First-principles data

With DFT (PBE), we obtain for a phosphorus atom occupying a carbon lattice site (PC) in Si<sub>7</sub>C (P-43m, cubic) (on 1 of 4 sublattice sites) a lattice constant a of 5.249 Å, a mean distance from the doped site to its 4 nearest neighbours of 2.399 Å and a change in volume per atom of 3.168 %.